Q: What does PBEsol on HSE06 geometries give for Si on Al's site next to Y on Al's site in α-Al2O3 in R-3c (charge 0, spin 1/2, about C3 symmetry) (remark: this charge is never the stable one)?
A: The net spin on all the Al atoms is 0.03 electrons, the net spin on all the O atoms is 0.46 electrons, the net spin on all the Si atoms is 0.44 electrons and the net spin on all the Y atoms is 0.06 electrons.